Relaxed structures from a DFT study of a free-standing 1.13 nm thick (10-11) film of TaSi2 (P6222); 29 atomic layers, both faces Si-terminated and cut 0.67 Å above the next Si layer

They can include metastable forms, forms that only their symmetry keeps from distorting, and reference structures, such as a clean host or a free molecule. Many lattices were held, and may come from another functional.

A film (20 Si and 9 Ta atoms), relaxed in PBEsol:
29
Lattice="4.7827 0 0 2.3914 7.7549 0 0 0 25.6" pbc="T T F"
Si 3.603 1.359 7.623
Si 6.016 6.678 7.588
Si 2.405 3.81 8.224
Si 1.203 0.887 8.627
Ta 3.616 6.088 8.751
Ta 4.77 3.091 9.295
Si 6 5.341 9.838
Ta 3.552 0.17 9.994
Si 2.361 2.417 10.368
Si 3.519 4.627 11.002
Si 3.508 7.181 11.066
Si 4.787 1.646 11.67
Ta 5.976 3.875 12.205
Si 6.019 6.46 12.211
Ta 2.39 0.924 12.8
Si 3.628 3.143 13.389
Ta 3.584 5.727 13.395
Si 4.787 0.202 13.93
Si 1.117 2.422 14.534
Si 5.91 4.976 14.598
Si 4.752 7.185 15.232
Ta 3.552 1.678 15.606
Si 3.608 4.262 15.762
Ta 2.379 6.512 16.305
Ta 1.224 3.514 16.849
Si 1.203 0.96 16.973
Si 4.796 5.792 17.376
Si 3.603 0.488 17.977
Si 3.624 2.924 18.012

A film (20 Si and 9 Ta atoms), relaxed in r2SCAN:
29
Lattice="4.7827 0 0 2.3914 7.7549 0 0 0 25.6" pbc="T T F"
Si 3.614 1.347 7.595
Si 6.017 6.693 7.561
Si 2.408 3.817 8.217
Si 1.209 0.904 8.613
Ta 3.611 6.103 8.733
Ta 4.768 3.095 9.28
Si 6 5.35 9.815
Ta 3.554 0.181 9.98
Si 2.359 2.431 10.347
Si 3.508 4.635 10.988
Si 3.503 7.183 11.062
Si 4.784 1.642 11.676
Ta 5.974 3.878 12.202
Si 6.026 6.464 12.197
Ta 2.388 0.924 12.8
Si 3.635 3.138 13.403
Ta 3.582 5.724 13.398
Si 4.784 0.205 13.924
Si 1.111 2.419 14.538
Si 5.9 4.967 14.612
Si 4.75 7.171 15.253
Ta 3.554 1.667 15.62
Si 3.609 4.253 15.785
Ta 2.377 6.507 16.32
Ta 1.22 3.499 16.867
Si 1.209 0.943 16.987
Si 4.8 5.786 17.383
Si 3.614 0.501 18.005
Si 3.625 2.909 18.039
